Computed values

4H-SiC [No. 186], B-on-C substitution complexed with a Mg-on-Si substitution, 4H polytype, charge 0, spin 1/2, on the hexagonal site of Si and the quasi-cubic site of C, about C1 symmetry, nucleus: C with 3 Si at 1.83 to 1.85 Å and 1 Mg at 2.07 Å, 3.43 Å from the atom with the most spin by DD-PBE0 on HSE06 geometries (remark: this charge is never the stable one) => ¹³C Fermi contact term a 10.6 MHz, axial component b of the carbon-13 hyperfine tensor (A∥ = a + 2b) 11.1 MHz, local spin population from Voronoi analysis 0.110 electrons
cubic diamond (C), Hf substitutional, charge +1, spin 1/2, about Cs symmetry, nucleus: C with 4 C at 1.51 to 1.55 Å, 2.26 Å from the atom with the most spin, mean of 2 alike by DD-PBE0 on HSE06 geometries => ¹³C Fermi contact term a 9.96 MHz, axial component b of the carbon-13 hyperfine tensor (A∥ = a + 2b) 2.27 MHz, local spin population from Voronoi analysis 0.016 electrons